* LaAuGa6 (space group #123): r2SCAN meta-GGA a-axis lattice constant 4.519 Å, c lattice constant 7.710 Å, density ρ 7.955 g/cm3, mean distance to the closest neighbouring atom 2.655 Å, min. La–1NN distance 3.363 Å, distance from La to its farthest first-shell neighbor 3.418 Å
* Fe2CuAl3 (space group #123), +1.5% uniaxial strain along [110]: DFT (PBEsol) a-axis lattice constant 2.921 Å, c lattice constant 8.416 Å, density ρ 5.925 g/cm3, mean distance to the closest neighbouring atom 2.449 Å, min. Al–1NN distance 2.412 Å, distance from Al to its farthest first-shell neighbor 3.046 Å
* SrAl2S4 (space group #97), -0.8% biaxial strain in the (110) plane: r2SCAN meta-GGA a-axis lattice constant 7.486 Å, c lattice constant 5.848 Å, density ρ 2.735 g/cm3, mean distance to the closest neighbouring atom 2.382 Å, min. Sr–1NN distance 3.153 Å, distance from Sr to its farthest first-shell neighbor 3.174 Å
* Tl2Ga2Se3Te (space group #160): r2SCAN+D3(BJ) a-axis lattice constant 4.020 Å, c lattice constant 49.83 Å, density ρ 6.520 g/cm3, mean distance to the closest neighbouring atom 2.604 Å, min. Tl–1NN distance 2.693 Å, distance from Tl to its farthest first-shell neighbor 2.829 Å
* MgHfNi4 (space group #216): r2SCAN meta-GGA a-axis lattice constant 6.777 Å, density ρ 9.339 g/cm3, mean distance to the closest neighbouring atom 2.525 Å
* Ca2Rh3Mg (space group #166): r2SCAN meta-GGA a-axis lattice constant 5.524 Å, c lattice constant 12.61 Å, density ρ 6.178 g/cm3, mean distance to the closest neighbouring atom 2.787 Å, mean interatomic distance between calcium and its 16 nearest neighbouring atoms 3.201 Å
* Zn3Se2Te (space group #156): r2SCAN meta-GGA a-axis lattice constant 4.117 Å, c lattice constant 10.07 Å, density ρ 5.410 g/cm3, mean distance to the closest neighbouring atom 2.481 Å
* Mg2LaY3 (space group #123): r2SCAN meta-GGA a-axis lattice constant 3.784 Å, c lattice constant 12.73 Å, density ρ 4.138 g/cm3, mean distance to the closest neighbouring atom 3.356 Å, mean interatomic distance between lanthanum and its 12 nearest neighbouring atoms 3.719 Å, mean interatomic distance between yttrium and its 12 nearest neighbouring atoms 3.543 Å
* AuPO4 (space group #15): r2SCAN meta-GGA a-axis lattice constant 7.725 Å, c lattice constant 7.726 Å, density ρ 5.700 g/cm3, mean distance to the closest neighbouring atom 1.618 Å, angle β between the conventional lattice vectors a and c 97.78 °, mean interatomic distance between phosphorus and its 4 nearest neighbouring atoms 1.545 Å
* TaRu5 (space group #189): r2SCAN meta-GGA a-axis lattice constant 4.756 Å, c lattice constant 4.347 Å, density ρ 13.38 g/cm3, mean distance to the closest neighbouring atom 2.682 Å
* RbAlPH (space group P63mc), +1.5% biaxial strain in the (0001) plane: HSE06 hybrid DFT a-axis lattice constant 4.029 Å, c lattice constant 12.65 Å, density ρ 2.697 g/cm3, mean distance to the closest neighbouring atom 2.116 Å, min. Al–1NN distance 1.658 Å, distance from Al to its farthest first-shell neighbor 1.658 Å
* PtAu3 (space group #12), -1.2% biaxial strain in the (001) plane: r2SCAN meta-GGA a-axis lattice constant 9.391 Å, lattice parameter b 2.904 Å, c lattice constant 5.014 Å, density ρ 19.38 g/cm3, mean distance to the closest neighbouring atom 2.833 Å, min. Pt–1NN distance 2.833 Å